C4H14Br4N2Pb (P-1), (001) surface, ending in half a plane of Pb over 2 Br, from the bulk band edges / r2SCAN+rVV10 / electron affinity (EA): 2.5 eV